Relaxed structures from a DFT study of interstitial F at the Σ5 (210)[001] symmetric tilt grain boundary in fluorite NiSi2

They can include metastable forms and reference structures, such as a clean host or a free molecule. Learned potentials proposed many of the starting structures, and made any amorphous part.

A periodic cell (1 F, 84 Ni and 168 Si atoms), relaxed in r2SCAN with the first 42 atoms held:
253
Lattice="10.7722 0 0 5.3861 12.0437 0 0 0 25.7388" pbc="T T T"
Si 12.147 4.046 0.102
Si 4.014 4.057 0.12
Ni 2.696 5.966 0.09
Si 9.455 10.068 0.102
Si 12.093 10.079 0.12
Ni 10.775 11.988 0.09
Si 9.263 4.115 0.163
Si 6.57 10.136 0.163
Si 6.797 3.93 0.279
Si 14.876 9.952 0.279
Ni 10.621 0.058 0.409
Ni 7.928 6.08 0.409
Si 1.195 1.73 1.262
Si 4.316 1.717 1.298
Si 9.155 1.817 1.287
Si 12.395 7.739 1.298
Si 6.462 7.84 1.287
Si 9.274 7.751 1.262
Ni 6.696 1.787 1.36
Ni 4.003 7.809 1.36
Ni 10.716 3.628 1.915
Ni 8.023 9.65 1.915
Ni 5.268 3.761 1.99
Ni 13.347 9.783 1.99
Si 3.988 5.501 23.761
Si 6.817 5.533 23.784
Si 9.336 5.643 23.813
Si 12.13 5.596 23.805
Si 12.068 11.523 23.761
Si 9.437 11.618 23.805
Si 14.896 11.555 23.784
Si 6.643 11.665 23.813
Ni 5.478 3.757 24.126
Ni 10.667 3.772 24.136
Ni 7.974 9.794 24.136
Ni 13.557 9.779 24.126
Si 9.615 1.795 24.716
Si 6.922 7.817 24.716
Si 6.573 1.77 24.83
Si 3.88 7.792 24.83
Si 2.765 2.062 25.245
Si 10.844 8.084 25.245
Si 12.134 5.447 2.3
Si 3.98 5.64 2.287
Si 6.678 11.498 2.347
Si 9.439 11.469 2.299
Si 12.059 11.662 2.281
Si 6.716 5.474 2.415
Si 9.368 5.472 2.351
Si 14.792 11.499 2.41
Ni 2.696 1.212 3.011
Ni 10.77 7.232 3.01
Ni 8.143 1.221 3.205
Ni 5.457 7.239 3.214
Si 6.708 2.994 3.59
Si 12.108 3.011 3.644
Si 9.411 9.032 3.644
Si 14.794 9.016 3.58
Si 3.998 3.037 3.684
Si 9.444 3.017 3.725
Si 6.75 9.043 3.727
Si 12.076 9.054 3.674
Ni 2.645 4.876 4.147
Ni 10.726 10.894 4.134
Ni 8.094 4.837 4.182
Ni 5.402 10.872 4.173
Si 1.376 0.59 4.826
Si 4.013 0.611 4.827
Si 6.711 0.596 4.847
Si 9.44 6.611 4.821
Si 12.081 6.63 4.823
Si 9.455 0.589 4.877
Si 4.034 6.603 4.859
Si 6.768 6.599 4.891
Ni 5.363 2.39 5.475
Ni 10.822 2.38 5.49
Ni 8.125 8.406 5.497
Ni 13.447 8.408 5.461
Si 14.806 10.223 5.948
Si 4.016 4.222 5.981
Si 6.74 4.186 5.977
Si 9.432 4.2 5.995
Si 12.118 4.231 5.986
Si 6.745 10.232 5.985
Si 9.439 10.249 5.983
Si 12.094 10.246 5.958
Ni 10.746 5.995 6.636
Ni 8.088 12.014 6.639
Ni 13.447 12.01 6.634
Ni 5.397 5.964 6.661
Si 9.441 1.751 7.238
Si 4.036 7.759 7.221
Si 12.107 7.775 7.226
Si 1.363 1.757 7.256
Si 4.031 1.785 7.269
Si 6.709 1.776 7.263
Si 6.742 7.77 7.252
Si 9.42 7.784 7.275
Ni 2.677 3.598 7.745
Ni 5.39 9.61 7.725
Ni 8.099 3.57 7.754
Ni 10.774 9.627 7.757
Si 9.429 5.375 8.444
Si 12.107 5.371 8.415
Si 6.76 11.38 8.429
Si 9.41 11.395 8.436
Si 12.091 11.434 8.405
Si 14.798 11.398 8.387
Si 4.036 5.341 8.454
Si 6.727 5.318 8.457
Ni 10.79 1.102 9.05
Ni 13.457 7.126 9.024
Ni 5.349 1.152 9.074
Ni 8.059 7.137 9.1
Si 14.697 9.036 9.434
Si 9.456 2.972 9.546
Si 12.143 8.992 9.506
Si 1.346 2.971 9.557
Si 3.983 2.99 9.637
Si 6.734 2.997 9.624
Si 6.694 8.966 9.574
Si 9.439 8.962 9.578
Ni 5.356 4.751 10.236
Ni 10.809 4.761 10.235
Ni 13.416 10.85 10.193
Ni 8.097 10.716 10.255
Si 6.487 6.671 10.703
Si 1.265 0.438 10.947
Si 4.04 0.506 10.886
Si 9.47 0.533 10.853
Si 6.682 0.576 10.872
Si 3.972 6.471 10.944
Si 12.184 6.517 10.89
Si 9.427 6.57 10.907
Ni 5.137 8.526 11.169
Ni 2.581 2.225 11.272
Ni 8.15 2.314 11.274
Ni 10.872 8.381 11.272
Si 9.212 4.321 11.863
Si 6.573 10.189 11.903
Si 12.104 10.246 11.934
Si 14.799 10.348 11.94
Si 12.233 4.194 11.976
Si 9.499 10.194 12.009
F 6.838 6.712 12.308
Si 5.351 3.966 12.379
Ni 2.678 5.952 12.899
Ni 10.779 12.017 12.889
Si 4.1 1.95 12.987
Si 6.696 1.972 13.016
Si 9.563 1.956 13.044
Si 3.968 7.941 13.063
Si 12.292 7.97 13.086
Si 1.276 2.038 13.17
Si 9.564 7.98 13.201
Ni 5.446 11.985 13.306
Ni 8.46 5.921 13.539
Si 9.804 4.153 14.17
Si 3.783 4.266 14.19
Si 6.917 4.308 14.182
Si 6.926 10.054 14.199
Ni 9.446 10.123 14.249
Ni 12.191 4.17 14.26
Si 14.921 10.238 14.28
Si 11.854 10.288 14.305
Ni 8.136 2.379 14.812
Ni 2.836 2.182 14.858
Ni 11.013 8.245 14.928
Ni 5.375 8.398 14.879
Si 4.108 0.295 15.158
Si 9.488 0.548 15.249
Si 6.719 0.582 15.222
Si 12.248 6.323 15.202
Si 4.058 6.557 15.247
Si 1.357 0.463 15.27
Si 6.834 6.62 15.254
Si 9.523 6.565 15.422
Ni 5.373 4.773 15.912
Ni 13.449 10.841 15.893
Ni 10.757 4.752 16.14
Ni 8.007 10.772 16.085
Si 1.411 2.973 16.488
Si 6.74 3.003 16.531
Si 9.468 9.009 16.483
Si 4.063 2.965 16.578
Si 9.424 2.975 16.615
Si 4.029 9 16.602
Si 6.718 8.971 16.627
Si 12.201 8.993 16.651
Ni 5.413 1.134 17.024
Ni 10.781 1.148 17.071
Ni 13.512 7.127 17.094
Ni 8.094 7.186 17.144
Si 4.076 5.376 17.739
Si 6.716 5.42 17.693
Si 9.427 11.432 17.747
Si 12.13 11.424 17.722
Si 14.8 11.434 17.717
Si 9.416 5.409 17.802
Si 12.146 5.401 17.802
Si 6.716 11.428 17.78
Ni 2.721 3.603 18.388
Ni 8.031 3.614 18.372
Ni 5.339 9.642 18.405
Ni 10.788 9.641 18.379
Si 1.348 1.805 18.877
Si 4.066 1.773 18.87
Si 6.71 1.781 18.876
Si 9.421 1.799 18.878
Si 4.035 7.792 18.915
Si 6.726 7.827 18.917
Si 9.433 7.841 18.914
Si 12.132 7.795 18.904
Ni 2.705 0.031 19.55
Ni 8.071 0.012 19.506
Ni 5.395 6.025 19.526
Ni 10.778 6.053 19.578
Si 6.722 4.243 20.146
Si 9.413 4.264 20.132
Si 6.727 10.294 20.136
Si 4.038 4.235 20.177
Si 12.128 4.245 20.164
Si 9.432 10.273 20.162
Si 12.108 10.262 20.178
Si 14.789 10.275 20.159
Ni 10.751 2.433 20.634
Ni 5.385 2.4 20.651
Ni 13.458 8.431 20.664
Ni 8.063 8.467 20.664
Si 6.737 0.629 21.312
Si 9.405 0.649 21.302
Si 1.356 0.686 21.338
Si 4.043 6.65 21.317
Si 6.722 6.67 21.313
Si 4.011 0.664 21.373
Si 9.428 6.709 21.354
Si 12.094 6.685 21.387
Ni 8.078 4.911 21.914
Ni 5.383 10.943 21.914
Ni 2.685 4.892 21.956
Ni 10.762 10.919 21.957
Si 6.746 3.049 22.432
Si 9.402 3.086 22.415
Si 6.703 9.115 22.424
Si 14.828 9.075 22.439
Si 4.049 3.04 22.514
Si 12.08 3.079 22.514
Si 9.392 9.106 22.523
Si 12.122 9.067 22.522
Ni 2.656 1.307 23.137
Ni 8.072 1.263 23.11
Ni 5.378 7.285 23.113
Ni 10.736 7.33 23.142

A periodic cell (84 Ni and 168 Si atoms), relaxed in r2SCAN with the first 42 atoms held:
252
Lattice="10.7722 0 0 5.3861 12.0437 0 0 0 25.7388" pbc="T T T"
Si 12.147 4.046 0.102
Si 4.014 4.057 0.12
Ni 2.696 5.966 0.09
Si 9.455 10.068 0.102
Si 12.093 10.079 0.12
Ni 10.775 11.988 0.09
Si 9.263 4.115 0.163
Si 6.57 10.136 0.163
Si 6.797 3.93 0.279
Si 14.876 9.952 0.279
Ni 10.621 0.058 0.409
Ni 7.928 6.08 0.409
Si 1.195 1.73 1.262
Si 4.316 1.717 1.298
Si 9.155 1.817 1.287
Si 12.395 7.739 1.298
Si 6.462 7.84 1.287
Si 9.274 7.751 1.262
Ni 6.696 1.787 1.36
Ni 4.003 7.809 1.36
Ni 10.716 3.628 1.915
Ni 8.023 9.65 1.915
Ni 5.268 3.761 1.99
Ni 13.347 9.783 1.99
Si 3.988 5.501 23.761
Si 6.817 5.533 23.784
Si 9.336 5.643 23.813
Si 12.13 5.596 23.805
Si 12.068 11.523 23.761
Si 9.437 11.618 23.805
Si 14.896 11.555 23.784
Si 6.643 11.665 23.813
Ni 5.478 3.757 24.126
Ni 10.667 3.772 24.136
Ni 7.974 9.794 24.136
Ni 13.557 9.779 24.126
Si 9.615 1.795 24.716
Si 6.922 7.817 24.716
Si 6.573 1.77 24.83
Si 3.88 7.792 24.83
Si 2.765 2.062 25.245
Si 10.844 8.084 25.245
Si 12.138 5.446 2.308
Si 3.983 5.641 2.291
Si 9.443 11.468 2.301
Si 12.06 11.663 2.288
Si 6.719 5.474 2.422
Si 9.369 5.473 2.356
Si 6.678 11.495 2.357
Si 14.797 11.495 2.423
Ni 2.698 1.21 3.015
Ni 10.774 7.232 3.015
Ni 8.15 1.222 3.211
Ni 5.457 7.238 3.221
Si 6.713 2.996 3.595
Si 12.113 3.012 3.647
Si 9.413 9.03 3.649
Si 14.793 9.015 3.594
Si 4.004 3.034 3.689
Si 9.45 3.018 3.734
Si 6.755 9.038 3.736
Si 12.083 9.052 3.686
Ni 10.728 10.892 4.141
Ni 8.099 4.84 4.194
Ni 2.657 4.872 4.15
Ni 5.408 10.862 4.196
Si 1.38 0.587 4.835
Si 4.018 0.611 4.834
Si 9.454 6.61 4.834
Si 12.098 6.63 4.828
Si 6.717 0.591 4.854
Si 9.464 0.585 4.886
Si 4.038 6.606 4.882
Si 6.765 6.598 4.905
Ni 5.369 2.392 5.48
Ni 10.834 2.381 5.499
Ni 8.128 8.4 5.508
Ni 13.454 8.409 5.477
Si 4.023 4.225 5.995
Si 6.741 4.192 5.994
Si 9.448 4.2 6.004
Si 12.142 4.226 6
Si 6.748 10.222 6.011
Si 9.442 10.245 5.99
Si 12.101 10.244 5.973
Si 14.818 10.211 5.992
Ni 10.782 5.99 6.638
Ni 8.091 12.013 6.646
Ni 13.461 12.002 6.632
Ni 5.393 5.97 6.684
Si 9.442 1.735 7.245
Si 1.369 1.759 7.274
Si 4.041 1.781 7.276
Si 6.73 1.763 7.261
Si 4.04 7.78 7.277
Si 6.751 7.761 7.271
Si 9.443 7.77 7.273
Si 12.137 7.777 7.26
Ni 2.696 3.607 7.777
Ni 8.107 3.572 7.753
Ni 5.4 9.596 7.769
Ni 10.777 9.614 7.758
Si 9.449 5.363 8.434
Si 12.118 5.382 8.441
Si 6.747 11.38 8.434
Si 9.423 11.392 8.435
Si 12.131 11.394 8.421
Si 14.803 11.366 8.435
Si 4.075 5.347 8.506
Si 6.739 5.329 8.478
Ni 10.772 1.103 9.047
Ni 5.38 1.131 9.058
Ni 8.101 7.119 9.072
Ni 13.481 7.134 9.066
Si 9.457 2.939 9.542
Si 12.149 8.975 9.548
Si 4.021 2.974 9.644
Si 6.774 2.953 9.624
Si 12.101 2.976 9.564
Si 6.743 8.935 9.56
Si 9.423 8.979 9.563
Si 4.058 8.974 9.661
Ni 8.08 10.754 10.246
Ni 13.452 10.765 10.176
Ni 5.421 4.706 10.269
Ni 10.777 4.781 10.253
Si 6.746 0.517 10.84
Si 1.257 0.476 10.902
Si 4.054 0.532 10.857
Si 4.038 6.452 10.938
Si 12.189 6.545 10.903
Si 9.5 0.317 10.991
Si 6.811 6.406 10.969
Si 9.383 6.557 10.951
Ni 8.19 2.248 11.263
Ni 2.584 2.251 11.268
Ni 5.459 8.274 11.286
Ni 10.773 8.375 11.283
Si 9.245 4.221 11.85
Si 12.146 10.215 11.907
Si 6.474 10.26 11.861
Si 12.257 4.241 11.973
Si 9.498 10.269 11.987
Si 5.301 3.946 12.378
Ni 10.8 12.032 12.839
Ni 13.471 6.044 12.926
Si 4.084 1.927 12.989
Si 9.582 1.903 13.031
Si 6.699 1.963 12.974
Si 6.891 7.929 13.043
Si 3.961 8.083 12.997
Si 12.237 7.998 13.055
Si 1.251 2.063 13.15
Ni 8.253 5.962 13.204
Si 9.355 8.101 13.151
Ni 5.416 11.925 13.3
Si 6.891 4.301 14.115
Si 14.864 10.219 14.1
Si 9.708 4.196 14.153
Ni 12.162 4.214 14.239
Si 3.752 4.284 14.17
Si 6.929 10.213 14.186
Ni 9.46 10.258 14.257
Si 11.843 10.309 14.266
Ni 2.805 2.218 14.847
Ni 8.135 2.404 14.783
Ni 5.485 8.371 14.824
Ni 10.891 8.263 14.86
Si 4.099 0.355 15.18
Si 9.47 0.542 15.233
Si 6.723 0.592 15.202
Si 12.182 6.377 15.179
Si 6.805 6.544 15.237
Si 4.025 6.592 15.154
Si 1.33 0.519 15.288
Si 9.438 6.549 15.287
Ni 5.374 4.794 15.875
Ni 13.45 10.821 15.862
Ni 10.701 4.787 16.092
Ni 7.999 10.811 16.096
Si 1.371 3.01 16.466
Si 6.739 3.01 16.519
Si 4.06 9.026 16.509
Si 9.443 9.037 16.475
Si 4.061 2.977 16.556
Si 9.401 2.99 16.606
Si 6.723 9.005 16.628
Si 12.148 8.992 16.586
Ni 5.424 1.149 17.023
Ni 13.509 7.168 17.019
Ni 10.749 1.171 17.076
Ni 8.075 7.176 17.076
Si 4.061 5.407 17.699
Si 6.694 5.42 17.704
Si 12.128 5.433 17.747
Si 12.133 11.42 17.702
Si 14.776 11.44 17.698
Si 9.428 11.454 17.75
Si 9.401 5.424 17.784
Si 6.698 11.459 17.782
Ni 2.706 3.632 18.353
Ni 8.02 3.629 18.373
Ni 10.777 9.648 18.363
Ni 5.326 9.655 18.375
Si 1.338 1.828 18.867
Si 4.056 1.799 18.858
Si 6.706 1.791 18.874
Si 9.402 1.811 18.883
Si 4.013 7.811 18.872
Si 6.714 7.83 18.881
Si 9.42 7.842 18.874
Si 12.138 7.815 18.865
Ni 8.06 0.017 19.503
Ni 2.698 0.053 19.546
Ni 5.37 6.042 19.512
Ni 10.782 6.069 19.549
Si 6.705 4.258 20.141
Si 9.413 4.281 20.119
Si 12.124 4.261 20.148
Si 6.718 10.306 20.119
Si 14.784 10.279 20.143
Si 4.021 4.247 20.16
Si 9.425 10.285 20.15
Si 12.097 10.266 20.164
Ni 5.372 2.416 20.645
Ni 10.748 2.447 20.63
Ni 13.452 8.436 20.647
Ni 8.052 8.469 20.63
Si 6.727 0.637 21.306
Si 1.35 0.697 21.337
Si 9.402 0.655 21.295
Si 4.035 6.66 21.308
Si 6.708 6.678 21.3
Si 9.43 6.719 21.336
Si 4.006 0.672 21.371
Si 12.087 6.692 21.374
Ni 8.074 4.923 21.901
Ni 5.381 10.945 21.904
Ni 2.68 4.899 21.951
Ni 10.757 10.922 21.951
Si 6.744 3.056 22.427
Si 9.397 3.095 22.411
Si 6.704 9.117 22.412
Si 14.823 9.077 22.428
Si 4.042 3.048 22.511
Si 12.079 3.084 22.509
Si 9.385 9.106 22.508
Si 12.121 9.07 22.512
Ni 2.655 1.309 23.138
Ni 8.07 1.267 23.107
Ni 5.377 7.289 23.111
Ni 10.733 7.331 23.137

A periodic cell (84 Ni and 168 Si atoms), relaxed in r2SCAN with the first 42 atoms held:
252
Lattice="10.7722 0 0 5.3861 12.0437 0 0 0 25.7388" pbc="T T T"
Si 12.147 4.046 0.102
Si 4.014 4.057 0.12
Ni 2.696 5.966 0.09
Si 9.455 10.068 0.102
Si 12.093 10.079 0.12
Ni 10.775 11.988 0.09
Si 9.263 4.115 0.163
Si 6.57 10.136 0.163
Si 6.797 3.93 0.279
Si 14.876 9.952 0.279
Ni 10.621 0.058 0.409
Ni 7.928 6.08 0.409
Si 1.195 1.73 1.262
Si 4.316 1.717 1.298
Si 9.155 1.817 1.287
Si 12.395 7.739 1.298
Si 6.462 7.84 1.287
Si 9.274 7.751 1.262
Ni 6.696 1.787 1.36
Ni 4.003 7.809 1.36
Ni 10.716 3.628 1.915
Ni 8.023 9.65 1.915
Ni 5.268 3.761 1.99
Ni 13.347 9.783 1.99
Si 3.988 5.501 23.761
Si 6.817 5.533 23.784
Si 9.336 5.643 23.813
Si 12.13 5.596 23.805
Si 12.068 11.523 23.761
Si 9.437 11.618 23.805
Si 14.896 11.555 23.784
Si 6.643 11.665 23.813
Ni 5.478 3.757 24.126
Ni 10.667 3.772 24.136
Ni 7.974 9.794 24.136
Ni 13.557 9.779 24.126
Si 9.615 1.795 24.716
Si 6.922 7.817 24.716
Si 6.573 1.77 24.83
Si 3.88 7.792 24.83
Si 2.765 2.062 25.245
Si 10.844 8.084 25.245
Si 12.139 5.445 2.308
Si 3.984 5.642 2.289
Si 9.443 11.468 2.302
Si 12.062 11.663 2.285
Si 6.719 5.473 2.419
Si 9.369 5.472 2.354
Si 6.679 11.496 2.353
Si 14.797 11.496 2.418
Ni 2.698 1.21 3.015
Ni 10.774 7.231 3.012
Ni 8.15 1.221 3.213
Ni 5.463 7.238 3.221
Si 6.711 2.994 3.596
Si 12.113 3.012 3.648
Si 9.415 9.03 3.648
Si 14.796 9.014 3.585
Si 4.005 3.032 3.69
Si 9.453 3.016 3.734
Si 6.76 9.039 3.736
Si 12.083 9.05 3.68
Ni 10.732 10.891 4.138
Ni 8.099 4.835 4.189
Ni 2.658 4.872 4.152
Ni 5.408 10.864 4.188
Si 1.383 0.585 4.836
Si 4.018 0.607 4.832
Si 9.451 6.607 4.828
Si 12.093 6.626 4.823
Si 6.72 0.59 4.858
Si 9.465 0.586 4.888
Si 4.046 6.598 4.873
Si 6.776 6.598 4.903
Ni 5.368 2.386 5.482
Ni 10.835 2.381 5.502
Ni 8.139 8.402 5.51
Ni 13.456 8.404 5.466
Si 4.029 4.222 5.997
Si 6.745 4.186 5.993
Si 9.44 4.199 6.004
Si 12.143 4.226 6
Si 6.753 10.221 6.003
Si 9.453 10.245 5.993
Si 12.105 10.243 5.963
Si 14.818 10.21 5.97
Ni 10.769 5.988 6.633
Ni 8.095 12.007 6.647
Ni 13.463 12.002 6.646
Ni 5.414 5.962 6.681
Si 9.449 1.745 7.245
Si 4.048 7.755 7.233
Si 12.128 7.768 7.237
Si 1.379 1.755 7.271
Si 4.045 1.775 7.283
Si 6.722 1.768 7.267
Si 6.761 7.758 7.272
Si 9.445 7.776 7.284
Ni 2.701 3.601 7.777
Ni 8.099 3.57 7.759
Ni 5.4 9.591 7.751
Ni 10.797 9.624 7.766
Si 9.433 5.373 8.434
Si 12.108 5.371 8.431
Si 6.763 11.362 8.438
Si 9.422 11.386 8.44
Si 12.131 11.407 8.43
Si 14.818 11.373 8.405
Si 4.087 5.342 8.494
Si 6.746 5.351 8.518
Ni 13.478 7.116 9.03
Ni 5.378 1.129 9.081
Ni 10.796 1.096 9.054
Ni 8.103 7.136 9.092
Si 9.456 2.96 9.538
Si 4.023 8.948 9.523
Si 12.167 8.968 9.522
Si 1.339 2.979 9.566
Si 6.754 2.985 9.63
Si 6.727 8.905 9.589
Si 9.45 8.964 9.575
Si 4.025 2.987 9.656
Ni 10.766 4.781 10.243
Ni 13.479 10.784 10.221
Ni 5.413 4.743 10.278
Ni 8.093 10.719 10.254
Si 4.042 0.516 10.875
Si 6.712 0.538 10.869
Si 9.501 0.492 10.879
Si 4.026 6.446 10.944
Si 12.199 6.518 10.887
Si 1.277 0.438 10.953
Si 9.363 6.594 10.988
Si 6.774 6.551 11.088
Ni 2.586 2.239 11.269
Ni 8.166 2.275 11.27
Ni 5.296 8.391 11.268
Ni 10.858 8.376 11.274
Si 9.24 4.254 11.853
Si 6.626 10.159 11.919
Si 12.111 10.23 11.932
Si 14.868 10.249 11.925
Si 12.212 4.207 11.966
Si 9.51 10.213 11.992
Si 5.288 3.977 12.382
Ni 2.673 5.958 12.889
Ni 10.779 12.017 12.875
Si 4.087 1.94 12.996
Si 9.575 1.947 13.042
Si 6.674 1.988 12.99
Si 3.98 7.905 13.072
Si 12.281 7.967 13.076
Si 1.246 2.05 13.152
Ni 8.288 6.043 13.157
Si 9.491 8.033 13.169
Ni 5.438 11.95 13.246
Si 6.898 4.379 14.095
Si 9.67 4.233 14.16
Ni 12.153 4.194 14.248
Si 3.744 4.273 14.196
Si 6.878 10.086 14.216
Ni 9.441 10.155 14.243
Si 14.891 10.249 14.261
Si 11.838 10.285 14.294
Ni 2.798 2.19 14.848
Ni 8.116 2.427 14.782
Ni 10.958 8.234 14.896
Ni 5.34 8.417 14.877
Si 6.806 6.662 15.106
Si 4.088 0.312 15.156
Si 6.698 0.608 15.198
Si 9.461 0.566 15.223
Si 12.214 6.338 15.198
Si 1.326 0.473 15.254
Si 4.037 6.562 15.251
Si 9.426 6.56 15.284
Ni 5.379 4.789 15.879
Ni 13.421 10.855 15.876
Ni 10.691 4.78 16.095
Ni 7.984 10.785 16.077
Si 1.367 3 16.462
Si 6.722 3.012 16.518
Si 9.445 9.02 16.471
Si 4.048 2.977 16.555
Si 9.394 2.987 16.606
Si 6.69 8.981 16.617
Si 12.161 8.992 16.623
Si 14.774 9.018 16.599
Ni 5.395 1.143 17.015
Ni 10.749 1.156 17.053
Ni 13.488 7.14 17.081
Ni 8.061 7.178 17.061
Si 4.069 5.392 17.716
Si 6.697 5.425 17.676
Si 9.409 11.44 17.737
Si 12.11 11.433 17.714
Si 14.775 11.44 17.708
Si 9.385 5.424 17.782
Si 12.102 5.415 17.766
Si 6.694 11.443 17.772
Ni 2.696 3.626 18.356
Ni 8.013 3.619 18.369
Ni 5.322 9.65 18.4
Ni 10.771 9.647 18.368
Si 1.331 1.817 18.857
Si 4.045 1.791 18.856
Si 6.692 1.787 18.867
Si 9.402 1.806 18.873
Si 4.017 7.797 18.906
Si 6.713 7.822 18.881
Si 9.407 7.838 18.866
Si 12.115 7.803 18.896
Ni 2.69 0.043 19.54
Ni 8.055 0.016 19.502
Ni 5.381 6.031 19.517
Ni 10.756 6.059 19.561
Si 6.708 4.25 20.139
Si 9.399 4.269 20.122
Si 6.714 10.302 20.127
Si 4.018 4.241 20.16
Si 12.115 4.258 20.151
Si 9.42 10.282 20.153
Si 12.093 10.264 20.169
Si 14.778 10.281 20.158
Ni 5.367 2.409 20.642
Ni 10.744 2.439 20.623
Ni 8.051 8.464 20.632
Ni 13.446 8.434 20.659
Si 6.724 0.636 21.308
Si 1.348 0.692 21.335
Si 9.397 0.652 21.296
Si 4.036 6.655 21.312
Si 6.712 6.672 21.303
Si 9.419 6.713 21.346
Si 4 0.667 21.366
Si 12.079 6.687 21.375
Ni 2.677 4.897 21.95
Ni 8.071 4.914 21.91
Ni 5.378 10.945 21.912
Ni 10.754 10.921 21.954
Si 6.738 3.05 22.425
Si 9.398 3.09 22.411
Si 6.702 9.115 22.413
Si 14.823 9.075 22.434
Si 4.042 3.045 22.51
Si 12.076 3.081 22.506
Si 9.383 9.104 22.509
Si 12.117 9.07 22.52
Ni 2.653 1.308 23.136
Ni 8.069 1.265 23.107
Ni 5.377 7.287 23.111
Ni 10.731 7.33 23.139
